We ran DFT-r2SCAN on a neutral Al vacancy (6-fold site) in Ba4SrGaAl5 (space group P-6m2) (33-atom cell) and found that its density of states within about 0.4 eV of the Fermi level is 0.645 states/eV per atom. We ran MACE-MPA-0 (machine-learned potential) on a neutral native O interstitial (O_i) in cubic Sc4O (space group No. 221) (35-atom cell, O-rich) and found that its formation energy is -6.2 eV. When Nb substituting for Cu in Ba2CuO3 (space group Immm) (1 in 5) is calculated with vdW-DF3-opt2 (remark: doubtful: it includes the strain energy of another functional's geometry), the substitution energy is -3.3 eV. When monoclinic HfWS4 (001) (space group No. 4) (11.7 Å film) is calculated with DFT-PBEsol, the work function is 4.7 eV.